When substitutional barium on the lanthanum site (BaLa) in Ca3LaPd4 (No. 123) (1-in-4 replacement) is calculated with GGA-PBEsol (remark: doubtful), the electronic density of states near the Fermi level (within about 0.4 eV) is 0.355 states/eV per atom.